Simulation summary

At the PBEsol level, CaIrB (space group P4₂/mmc) shows a shear modulus G of 28 GPa and a modulus of elasticity in tension of 76 GPa.
At the r2SCAN+rVV10 level, Bi₄TeS₅ (space group P2/m) shows a shear modulus G of 20 GPa and a modulus of elasticity in tension of 50 GPa.
According to r2SCAN+rVV10, α-germanium(II) sulfide has a shear modulus G of 24 GPa and a modulus of elasticity in tension of 56 GPa.
According to r²SCAN, Hf₆Pd₈Al₃Sn₃ (space group P4̄m2) has a shear modulus G of 47 GPa and a modulus of elasticity in tension of 127 GPa.